a (001)-oriented Na3Ca2TaO6 surface (space group Fddd) (thickness t = 14.6 Å) was studied in GGA-PBEsol, where its VBM depth below vacuum equals 3.79 eV.
Within r²SCAN, a (100)-oriented La2Au2Al surface (space group P4/mbm) (thickness t = 11.8 Å) is found to have a DOS within ~0.2 eV of EF of 0.659 states/eV per atom.